Calculated properties

cubic AlRuNbMg (space group F-43m), neutral antisite Ru on the Al sublattice (Ru$_{\mathrm{Al}}$), 32-site supercell by DFT-r2SCAN -> average outward breathing displacement of the defect's nearest neighbours -0.006 Å, largest displacement of a host atom 0.033 Å
monoclinic ordered In$_{0.25}$Ga$_{0.75}$Sb (space group Pm), neutral In monovacancy (V$_{\mathrm{In}}$), 32-site supercell by DFT-r2SCAN -> average outward breathing displacement of the defect's nearest neighbours -0.393 Å, largest displacement of a host atom 0.481 Å
tetragonal NbNaCs$_2$OF$_5$ (space group I4mm), neutral Cs monovacancy (V$_{\mathrm{Cs}}$), 30-site supercell by DFT-r2SCAN -> average outward breathing displacement of the defect's nearest neighbours 0.042 Å, largest displacement of a host atom 0.138 Å
Nb5Ru3 (space group P4/mmm), neutral Nb vacancy (site 3 of 3), 32-atom cell by DFT-r2SCAN -> average outward breathing displacement of the defect's nearest neighbours -0.034 Å, largest displacement of a host atom 0.146 Å
GaAl3P4 (space group Pmm2), neutral Ga vacancy, under -0.75% of biaxial strain in the (100) plane ({110} on the underlying cubic axes), 32-atom cell by DFT-PBEsol -> average outward breathing displacement of the defect's nearest neighbours -0.136 Å, largest displacement of a host atom 0.163 Å
Ti3Ta2NbRu6 (space group P4mm), neutral Ru-on-Ti antisite (site 3 of 3), 24-atom cell by DFT-r2SCAN -> average outward breathing displacement of the defect's nearest neighbours 0.082 Å, largest displacement of a host atom 0.239 Å
tetragonal Ga$_2$AgSe$_4$ (space group P-42m), neutral Ga monovacancy (V$_{\mathrm{Ga}}$), 28-site supercell by DFT-r2SCAN -> average outward breathing displacement of the defect's nearest neighbours -0.002 Å, largest displacement of a host atom 0.417 Å
In5GaPSb5 (space group Cm), neutral In vacancy (site 1 of 5), 36-atom cell by DFT-r2SCAN -> average outward breathing displacement of the defect's nearest neighbours -0.365 Å, largest displacement of a host atom 0.547 Å